Computed values

Compound  Symmetry  Case  Method  Adsorption energy E_ads of O at the r2SCAN level [eV]  Adsorption energy E_ads of C at the r2SCAN level [eV]  E_ads(C) − E_ads(O) (r2SCAN) [eV]
Ba2Ir2Sn  C2/c  (11-1) surface  r²SCAN  -1.03  1.68  2.71